Computed values

crystal  case  method  remark  Zr 3d5/2 core-level shift with respect to the substrate line [eV]
pristine (-111) facet of m-ZrO<sub>2</sub>  surface Zr atom (bonded to 6 O, and to Xe of the adsorbate; 1.2 Å below the adsorbate-free surface's top heavy atom) beside reacted XeF2 (split into Xe (on Zr) and 2 × F (on Zr)), coverage 0.75 × 10¹⁴ cm⁻²  HSE06 ΔSCF on r2SCAN+rVV10 geometries  its lab check passed, but had no case like this; other products may be lower; less sure for a transition metal in a compound  0.13